First-principles data

| formula | space group | theory | remark | ΔH_mix relative to CuGaI4 (I-4) and CuAlI4 (I-4) [meV/atom] |
|---|---|---|---|---|
| ordered CuAl0.5Ga0.5I4 | C2, #5 | DFT-LDA | doubtful: it includes the strain energy of another functional's geometry | -0.045 |